Simulation summary

crystal; space group; system; functional; remark; log10 of the diffusivity in m²/s (100 °C); log10 of the diffusivity in m²/s (400 °C); log10 of the diffusivity in m²/s (800 °C); activation energy of diffusion (Arrhenius slope at 400 °C) [eV]; log10 of the diffusion prefactor D0 in m²/s (400 °C)
Ta2N; P-31m; C migration by the interstitial mechanism, at rest C takes a site of N and pushes that atom out, in the slowest direction, along [001]; r2SCAN+rVV10 + harmonic transition-state theory on rescaled r2SCAN geometries and vibrations; "not checked against measurements; the lowest interstitial has a host atom off its site, which may take a high barrier to reach; in the undisturbed crystal it would dissolve less, bind to vacancies more strongly and perhaps move faster; reaching this path from the most stable site may cost more"; -57.2; -34.4; -23.9; 3.78; -6.1